{"compound": "CaY3Ir8", "space_group": "R3m, rhombohedral", "method": "r2SCAN meta-GGA", "mean atoms-in-molecules (AIM) basin volume for Ca [Å3]": 11.9, "mean atoms-in-molecules (AIM) basin volume for Y [Å3]": 14.0, "mean atoms-in-molecules (AIM) basin volume for Ir [Å3]": 20.0}
{"compound": "Ti2MnSi2", "space_group": "Immm, orthorhombic", "method": "r2SCAN meta-GGA", "mean atoms-in-molecules (AIM) basin volume for Ti [Å3]": 10.8, "mean atoms-in-molecules (AIM) basin volume for Mn [Å3]": 14.0, "mean atoms-in-molecules (AIM) basin volume for Si [Å3]": 18.4}
{"compound": "PbHgF6", "space_group": "R-3", "method": "r2SCAN meta-GGA", "mean atoms-in-molecules (AIM) basin volume for Pb [Å3]": 13.1, "mean atoms-in-molecules (AIM) basin volume for Hg [Å3]": 18.2, "mean atoms-in-molecules (AIM) basin volume for F [Å3]": 16.0}
{"compound": "Na3BaSr2As2P", "space_group": "Amm2, orthorhombic", "method": "r2SCAN+rVV10", "mean atoms-in-molecules (AIM) basin volume for Na [Å3]": 10.2, "mean atoms-in-molecules (AIM) basin volume for Ba [Å3]": 29.9, "mean atoms-in-molecules (AIM) basin volume for Sr [Å3]": 22.0, "mean atoms-in-molecules (AIM) basin volume for As [Å3]": 46.2, "mean atoms-in-molecules (AIM) basin volume for P [Å3]": 48.2}
{"compound": "InTiVBr6", "space_group": "C2, monoclinic", "method": "r2SCAN+U+rVV10", "mean atoms-in-molecules (AIM) basin volume for In [Å3]": 30.4, "mean atoms-in-molecules (AIM) basin volume for Ti [Å3]": 10.5, "mean atoms-in-molecules (AIM) basin volume for V [Å3]": 12.2, "mean atoms-in-molecules (AIM) basin volume for Br [Å3]": 36.7}
{"compound": "Ni5PtAl6", "space_group": "Cmmm, orthorhombic", "method": "r2SCAN meta-GGA", "mean atoms-in-molecules (AIM) basin volume for Ni [Å3]": 17.3, "mean atoms-in-molecules (AIM) basin volume for Pt [Å3]": 25.7, "mean atoms-in-molecules (AIM) basin volume for Al [Å3]": 5.7}
{"compound": "Nb6O13", "space_group": "C2/m, monoclinic", "method": "r2SCAN meta-GGA", "mean atoms-in-molecules (AIM) basin volume for Nb [Å3]": 10.4, "mean atoms-in-molecules (AIM) basin volume for O [Å3]": 14.7}
{"compound": "Au2BiSb", "space_group": "Pmmn, orthorhombic", "method": "r2SCAN+rVV10", "mean atoms-in-molecules (AIM) basin volume for Au [Å3]": 22.8, "mean atoms-in-molecules (AIM) basin volume for Bi [Å3]": 27.0, "mean atoms-in-molecules (AIM) basin volume for Sb [Å3]": 24.3}
{"compound": "Ag5Bi2O6", "space_group": "P-31m, trigonal", "method": "r2SCAN meta-GGA", "mean atoms-in-molecules (AIM) basin volume for Ag [Å3]": 19.3, "mean atoms-in-molecules (AIM) basin volume for Bi [Å3]": 16.4, "mean atoms-in-molecules (AIM) basin volume for O [Å3]": 12.9}
{"compound": "ScTi2Te4", "space_group": "C2/m", "method": "r2SCAN+rVV10", "mean atoms-in-molecules (AIM) basin volume for Sc [Å3]": 11.7, "mean atoms-in-molecules (AIM) basin volume for Ti [Å3]": 12.1, "mean atoms-in-molecules (AIM) basin volume for Te [Å3]": 36.8}
{"compound": "Sr2CuNpO6", "space_group": "C2/m, monoclinic", "method": "r2SCAN+U", "mean atoms-in-molecules (AIM) basin volume for Sr [Å3]": 16.6, "mean atoms-in-molecules (AIM) basin volume for Cu [Å3]": 9.4, "mean atoms-in-molecules (AIM) basin volume for Np [Å3]": 13.6, "mean atoms-in-molecules (AIM) basin volume for O [Å3]": 13.6}
{"compound": "ordered Rb0.75Na0.25Pb", "space_group": "Cmcm, orthorhombic", "method": "r2SCAN meta-GGA", "mean atoms-in-molecules (AIM) basin volume for Rb [Å3]": 35.1, "mean atoms-in-molecules (AIM) basin volume for Na [Å3]": 11.8, "mean atoms-in-molecules (AIM) basin volume for Pb [Å3]": 54.5}